Computed values

| compound | case | theory | Cr–N(ring) bond length [angstrom] | r_min(Cr–O_water) [angstrom] | max. chromium–water bond length r(Cr–Ow) [angstrom] |
|---|---|---|---|---|---|
| Cr(C₃H₄N₂)(H₂O)₅³⁺ (aq) | octahedral, quartet, ligand bound by 1 ring N, protonated at ring N; ligand, in any protonation state: pyrazole | B3LYP-D4/C-PCM with no outer waters | 2.009 | 1.995 | 2.018 |